Calculated properties

With PET-OMat-S (machine-learned potential), we obtain for a neutral vacant S site in hexagonal CdS (36-atom cell, Cd-rich) a formation energy of 1.37 eV.

Calculations on Zr substituting for Y in YCoGa5 (P4/mmm) (1 in 4) with WC (remark: doubtful: it includes the strain energy of another functional's geometry) yield a substitution energy of 0.28 eV.

Calculations on BaSrTiSnO6 (F-43m) with PBEsol yield a volume of 13.0 Å³/atom.

Calculations on the (100) surface of ε-Ag3Sn (Pmmn) (9.8 Å film) with PBE yield a surface energy of 0.55 J/m2.

Calculations on CaBe$_{2}$CS (P3m1) with PBE yield a bulk modulus of 93 GPa.

With PBEsol, we obtain for CaCl$_{2}$ (Fm$\bar{3}$m) a static dielectric constant of 9.8. In the lab, CaCl2 (deformed rutile, Pnnm) shows a static permittivity of 10.5.

Calculations on FeAg3 (Pm-3m) with LDA (remark: not the ground state) yield a density of states within about 0.4 eV of the Fermi level of 1.290 states/eV per atom, a spin polarisation near the Fermi level of -79.39 % and a largest spin moment on one atom of 3.037 μB.

With PET-OMAD-S (machine-learned potential), we obtain for NaLaGa8 (C2/m) a formation energy of -0.31 eV/atom.

With PBEsol, we obtain for a film, in (0001) orientation, of Nb$_{2}$Mn (about 11 Å thick ({111} on the underlying cubic axes), with Zr for the outermost Nb) a density of states within about 0.2 eV of the Fermi level of 1.037 states/eV per atom.

Calculations on Cd$_{6}$S$_{4}$TeSe (C222) with MACE-MPA-0 (machine-learned potential) yield a bulk modulus of 45 GPa.

With r2SCAN, we obtain for an isolated sheet of Ga$_{6}$Te$_{3}$Se$_{2}$S (remark: doubtful) an ionization energy of 5.64 eV.

Calculations on ordered Zr$_{0.5}$Ti$_{0.5}$N(10$\bar{1}$0) surface (R$\bar{3}$m) (3.6 Å film) with PBE yield a work function of 3.69 eV.

Calculations on a (001) film of MnSe (about 8 Å thick, with Ni for the outermost Mn) with PBEsol yield a net magnetic moment of 0.61 μB/atom.

With PBEsol, we obtain for a neutral O vacancy (next to 1 Hf and 1 Nb) in Ba2HfNbO6 (P4/mmm) (30-atom cell) a mean outward shift of the defect site's first shell of neighbours of 0.008 Å and a largest shift of a host atom of 0.043 Å.

With MACE-MPA-0 (machine-learned potential), we obtain for ordered Mg$_{0.5}$Cd$_{0.5}$Te (I$\bar{4}$2d) a bulk modulus of 33 GPa.

Calculations on Fe$_{2}$Ni$_{3}$(001) surface (Immm) (6.3 Å film) with PBE yield a mean distance to the nearest neighbour of 2.445 Å, a distance between the film's outermost nuclei of 4.902 Å and a shortest distance between two atoms of 2.444 Å.

Calculations on InGaAsSb (Pmm2) with PBE yield a volume of 29.7 Å³/atom.

With PBE, we obtain for MnCoPtNi(110) surface (Pmm2) (4.3 Å film) (remark: doubtful: it includes the strain energy of another functional's geometry) a surface energy of 1.93 J/m2.

With r2SCAN, we obtain for a N atom occupying an O lattice site (next to 4 Ge) in ordered Sn$_{0.5}$Ge$_{0.5}$O (P4/nmm) (1 in 16) (remark: doubtful: it includes the strain energy of another functional's geometry) a substitution energy of 3.21 eV.

Calculations on NbSiC$_{2}$(11$\bar{2}$0) surface (P6$_{3}$mc) (6.4 Å film) with PBE yield a surface energy of 1.67 J/m2.

Calculations on CrAlB3 (Cm) with PET-OMat-S (machine-learned potential) yield a lowest optical phonon at the zone centre (negative if imaginary) of 248.3 cm⁻¹.

With MACE-MPA-0 (machine-learned potential), we obtain for an Ag atom occupying a Ni lattice site in RhPtNiAl$_{3}$ (C2) (1 in 4) a substitution energy of 1.31 eV.

Calculations on Bi substituting for Sn (site 2 of 2) in SnO2 (Cmmm) (under +1% of biaxial strain in the (110) plane, 1 in 8) with LDA (remark: doubtful: it includes the strain energy of another functional's geometry) yield a substitution energy of 2.58 eV.

With PBEsol, we obtain for Ga3PAs2 (I-4m2) a volume of 21.8 Å³/atom.